Calculations on a neutral Au vacancy (site 6 of 7) in MnAu14Ge in Amm2 (32-atom cell, from the pure elements) with DFT-PBEsol yield a formation energy of 0.68 eV.